At the ωB97M-V without VV10//ωB97X-D3(BJ) level, gaseous Ru(CO)4(py) (name: tetracarbonyl(pyridine)ruthenium) shows a μ_tot of 6.82 D.
At the r²SCAN+rVV10 level, an Ag interstitial defect (Agᵢ) in zinc-blende indium monoantimonide shows a silver Bader net charge at a total defect charge of +1 of 0.06 e.
At the HSE06 on r²SCAN geometries level, an In atom (bonded to 5 O; 2.74 Å from the defect) at an O vacancy holding one H (charge -1; as H on metal; the missing O was bonded to 1 Ga and 3 Zn; nearest metals Zn at 1.6 Å, Zn at 1.8 Å, Ga at 1.9 Å, Zn at 2.0 Å and In at 3.4 Å) in amorphous InGaZnO₄ (remark: such values missed their lab check, which had only other elements; a learned potential made the glass; metals trap two of the electrons, and in HSE06 such forms are almost never as stable as charge +1) shows an indium-115 quadrupolar coupling C_Q of 233 MHz.
According to harmonic transition-state theory on RPBE//rev-vdW-DF2, the reaction Al(EtCp)I2* → AlI2* + (EtCp)* on Al-terminated Ni2Al3(10-11) (remark: an adsorbate's ring lies on the surface, and has nearly left its metal) has a log₁₀ of the forward rate constant kf (s⁻¹) at 200 °C of 5.6, a log₁₀ of the forward rate constant kf (s⁻¹) at 300 °C of 6.8 and a log₁₀ of the forward rate constant kf (s⁻¹) at 400 °C of 7.6.